Simulation summary

| formula | system | theory | remark | result |
|---|---|---|---|---|
| an SnS-type monolayer of SnSe | at +2% strain along the zigzag axis with the other axis held, relaxed from a polar start | HSE06 on r²SCAN+rVV10 geometries | not checked against measurements | valence band maximum relative to the vacuum above (at 0.78 of the way from Γ to X) -4.881 eV; conduction band minimum relative to the vacuum above (at 0.80 of the way from Γ to X) -3.146 eV |
| a parallel bilayer of HfS2 on ZrS2 in AbC BcA stacking | sites lettered from the bottom, anions in capitals, strained to a common lattice | r²SCAN+rVV10 | not checked against measurements | VB edge position at Γ relative to E_vac on the upper side -6.733 eV; VBM weight on layer 1 from the bottom 67 %; VBM weight on layer 2 from the bottom 33 %; energy of the conduction band bottom at M with the top-side vacuum level set to zero -5.355 eV; share of the CBM partial charge density in layer 1 from the bottom 86 %; share of the CBM partial charge density in layer 2 from the bottom 14 % |
| 5-layer stack of WSe2 in AbA BcB CaC AcA CaC stacking | atomic planes listed from the bottom, A/B/C for anions and a/b/c for cations | optB86b-vdW | not checked against measurements | VBM relative to the vacuum level above -5.066 eV; conduction band minimum relative to the top vacuum level -4.002 eV |
| multilayer WS2 with 4 layers in AbA–BcB–CbC–BcB registry | atomic planes listed from the bottom, A/B/C for anions and a/b/c for cations | HSE06 on r²SCAN+rVV10 geometries | not checked against measurements | VB edge position at Γ relative to E_vac on the upper side -5.568 eV; VBM weight on layer 1 from the bottom 10 %; VBM weight on layer 2 from the bottom 40 %; VBM weight on layer 3 from the bottom 40 %; VBM weight on layer 4 from the bottom 10 %; K-valley conduction band edge Ec relative to the vacuum level on the upper side -3.850 eV |
| trilayer with MoSe2 as the bottom and middle layers, WSe2 as the top layer and AbA BaB AcA stacking order | stacking sequence read from the bottom up, capital letters denote anions, lattice-matched by strain | rev-vdW-DF2 | not checked against measurements | VBM relative to the vacuum level above -5.250 eV; conduction band minimum relative to the top vacuum level -4.242 eV |
| AbC AcB-stacked antiparallel bilayer PtSe2 | layers pressed together at 8 GPa, registry given from bottom to top, anions as capital letters | LDA | not checked against measurements | VBM relative to the vacuum level above -4.871 eV; conduction band minimum relative to the top vacuum level -4.644 eV |
| monolayer of NbOCl2 isostructural with NbOI2 | at +2% strain along the metal-oxygen chain axis with the other axis held, relaxed from a polar start | r²SCAN | not checked against measurements | VBM relative to the vacuum level above -6.254 eV; conduction band minimum relative to the top vacuum level -4.945 eV |
| a 5-layer stack of BN in Ab Bc Ca Ac Cb stacking | sites lettered from the bottom, anions in capitals | rev-vdW-DF2 | not checked against measurements | VBM relative to the vacuum level above -5.620 eV; conduction band minimum relative to the top vacuum level -1.657 eV |
| van der Waals heterostructure of monolayer HfSe2 on polar monolayer In2S3 (α-In2Se3 structure) | cells: 1×1 on 1×1, polar layer: strained to match, dipole toward HfSe2, fourfold side at the interface | HSE06 on r²SCAN+rVV10 geometries | not checked against measurements | VB edge position at Γ relative to E_vac on the upper side -5.798 eV; VBM weight on layer 1 from the bottom 100 %; VBM weight on layer 2 from the bottom 0.00 %; energy of the conduction band bottom at M with the top-side vacuum level set to zero -4.827 eV; share of the CBM partial charge density in layer 1 from the bottom 1 %; share of the CBM partial charge density in layer 2 from the bottom 99 % |
| 5-layer stack of MoS2 in AbA BcB CaC BcB CbC stacking | atomic planes listed from the bottom, A/B/C for anions and a/b/c for cations | rev-vdW-DF2 | not checked against measurements | VBM relative to the vacuum level above -5.502 eV; conduction band minimum relative to the top vacuum level -4.567 eV |
| 0°-aligned SnS2-on-GaS heterobilayer with AbbA-BcA stacking order | stacking sequence read from the bottom up, capital letters denote anions, lattice-matched by strain | HSE06 on r²SCAN+rVV10 geometries | not checked against measurements | vacuum-aligned VBM (upper-side vacuum as zero, at 0.24 of the Γ-to-K path) -6.675 eV; VBM weight on layer 1 from the bottom 93 %; VBM weight on layer 2 from the bottom 7 %; energy of the conduction band bottom at M with the top-side vacuum level set to zero -4.880 eV; share of the CBM partial charge density in layer 1 from the bottom 2 %; share of the CBM partial charge density in layer 2 from the bottom 98 % |
| parallel bilayer of MgCl2 on H-MoTe2 in AbA CaB stacking | stacking sequence read from the bottom up, capital letters denote anions, lattice-matched by strain | LDA | not checked against measurements | VBM relative to the vacuum level above -4.994 eV; conduction band minimum relative to the top vacuum level -3.823 eV |
| parallel bilayer of GaSe-type AlS on H-MoTe2 in AbA CaaC stacking | stacking sequence read from the bottom up, capital letters denote anions, lattice-matched by strain | r²SCAN+rVV10 | not checked against measurements | E_VBM(K) − E_vac (top side) -5.013 eV; VBM weight on layer 1 from the bottom 100 %; VBM weight on layer 2 from the bottom 0.00 %; K-valley conduction band edge Ec relative to the vacuum level on the upper side -4.037 eV; share of the CBM partial charge density in layer 1 from the bottom 7 %; share of the CBM partial charge density in layer 2 from the bottom 93 % |
| untwisted (0°) InSe bilayer with AbbA BccB interlayer registry | ε_biaxial = -4%, registry given bottom first, anions in caps | rev-vdW-DF2 | not checked against measurements | VBM relative to the vacuum level above -6.061 eV; conduction band minimum relative to the top vacuum level -4.501 eV |
| vdW bilayer with a WSe2 lower layer and a WSSe upper layer (inner S, central W, outer Se) stacked AbA CaC | stacking sequence read from the bottom up, capital letters denote anions, lattice-matched by strain | rev-vdW-DF2 | not checked against measurements | VBM relative to the vacuum level above -4.586 eV; conduction band minimum relative to the top vacuum level -3.686 eV |
| 3-layer stack of WSi2N4 in AbBcBbA CaAbAaC AbBcBbA stacking | atomic planes listed from the bottom, A/B/C for anions and a/b/c for cations | LDA | not checked against measurements | VBM relative to the vacuum level above -5.175 eV; conduction band minimum relative to the top vacuum level -3.278 eV |
| monolayer PtSe2 on monolayer ZrS2 (parallel, AbC AbC stacking) | stacking sequence read from the bottom up, capital letters denote anions, lattice-matched by strain | r²SCAN+rVV10 | not checked against measurements | vacuum-aligned VBM (upper-side vacuum as zero, at 0.17 of the Γ-to-K path) -5.938 eV; VBM weight on layer 1 from the bottom 9 %; VBM weight on layer 2 from the bottom 91 %; energy of the conduction band bottom at M with the top-side vacuum level set to zero -5.283 eV; share of the CBM partial charge density in layer 1 from the bottom 99 %; share of the CBM partial charge density in layer 2 from the bottom 1 % |
| an α-In2Se3-type monolayer of Ga2Se3 | at +2% biaxial strain, relaxed from a polar start, fourfold metal below and sixfold above | r²SCAN | not checked against measurements; another form is lower than the polar one | VBM relative to the vacuum level above -6.508 eV; conduction band minimum relative to the top vacuum level -5.233 eV |
| AbC AcB-stacked antiparallel bilayer SnS2 | ε_biaxial = -4%, registry given bottom first, anions in caps | HSE06 on r²SCAN+rVV10 geometries | not checked against measurements | valence band edge position EV relative to E_vac above the slab (at 0.22 of the path from Γ to M) -6.994 eV; VBM weight on layer 1 from the bottom 50 %; VBM weight on layer 2 from the bottom 50 %; energy of the conduction band bottom at M with the top-side vacuum level set to zero -4.801 eV; share of the CBM partial charge density in layer 1 from the bottom 44 %; share of the CBM partial charge density in layer 2 from the bottom 56 % |
| AbC AcB-stacked antiparallel bilayer PtS2 | ε_biaxial = +2%, registry given bottom first, anions in caps | rev-vdW-DF2 with spin-orbit coupling | not checked against measurements | vacuum-aligned VBM (upper-side vacuum as zero, at 0.25 of the Γ-to-K path) -5.937 eV; VBM weight on layer 1 from the bottom 56 %; VBM weight on layer 2 from the bottom 44 %; conduction band edge at a fraction 0.50 of the Γ→M path, referenced to the vacuum level above the slab -4.999 eV; share of the CBM partial charge density in layer 1 from the bottom 37 %; share of the CBM partial charge density in layer 2 from the bottom 63 % |
| a 3-layer stack of MoSi2N4 in AbBcBbA BcCaCcB AbBcBbA stacking | sites lettered from the bottom, anions in capitals | rev-vdW-DF2 | not checked against measurements | VBM relative to the vacuum level above -5.557 eV; conduction band minimum relative to the top vacuum level -3.968 eV |
| a parallel bilayer of SnSe2 in AbC BcA stacking | sites lettered from the bottom, anions in capitals | LDA | not checked against measurements | VBM relative to the vacuum level above -6.063 eV; conduction band minimum relative to the top vacuum level -5.733 eV |
| stack of α-In2Se3 (fourfold side down), α-In2Se3 (fourfold side down) and α-In2Se3 (fourfold side up) (bottom to top) in AbBcA BcCaB CbAaC stacking | atomic planes listed from the bottom, A/B/C for anions and a/b/c for cations | r²SCAN+rVV10 | not checked against measurements; rough, as the gap is nearly or fully closed | valence band edge position EV relative to E_vac above the slab (at 0.30 of the path from Γ to M) -5.267 eV; VBM weight on layer 1 from the bottom 0.00 %; VBM weight on layer 2 from the bottom 67 %; VBM weight on layer 3 from the bottom 33 %; E_CBM at Γ w.r.t. the vacuum above the top surface -5.202 eV; share of the CBM partial charge density in layer 1 from the bottom 90 % |
| an α-In2Se3-type monolayer of In2S3 | at +1% biaxial strain, relaxed from a polar start, fourfold metal below and sixfold above | PBEsol with spin-orbit coupling | not checked against measurements | valence band edge position EV relative to E_vac above the slab (at 0.33 of the path from Γ to M) -7.062 eV; E_CBM at Γ w.r.t. the vacuum above the top surface -5.925 eV |